First-principles data

PbO2 [P2/m] | r²SCAN | ΔHf -0.90 eV per atom; vs measured: PbO2 (tetragonal, P42/mnm): formation enthalpy -277.4 kJ/mol (298 K)
BaPbMgTeO6 [F-43m, #216] | r²SCAN | ΔHf -2.07 eV per atom
VNi5 [P2/m, #10] | r²SCAN | ΔHf -0.05 eV per atom
Hg4Cd5ZnTe2S8 [C2, #5] | r2SCAN+rVV10 | ΔHf -0.53 eV per atom
lithium ditellurite [Pbcn, #60] | r²SCAN | ΔHf -1.53 eV per atom
Ag3In4O8 [R-3m, #166] | r²SCAN | ΔHf -1.14 eV per atom
SrAu2O4 [I4_1/a, #88] | r²SCAN | ΔHf -1.25 eV per atom
Mn6Sn2B [P-62m, #189] | r²SCAN | ΔHf -0.04 eV per atom
Ba2YPd3 [P-4m2, #115] | r²SCAN | ΔHf -0.61 eV per atom
CdZnPBr [Pna2_1, #33] | r²SCAN | ΔHf -0.53 eV per atom
Be2Si2C3 [P-4m2, #115] | r²SCAN | ΔHf -0.27 eV per atom
Bi7Ta3O18 [C2/m, #12] | r²SCAN | ΔHf -2.02 eV per atom
BaSrCu4O4 [I-4m2, #119] | HSEsol | ΔHf -1.47 eV per atom
Mg5Bi2Te2 [P-3m1, #164] | r2SCAN+rVV10 | ΔHf -0.59 eV per atom
CaPdO2 [P4/mmm] | r²SCAN | ΔHf -1.81 eV per atom
CsCrGeSeS3 [R-3, #148] | r²SCAN | ΔHf -0.93 eV per atom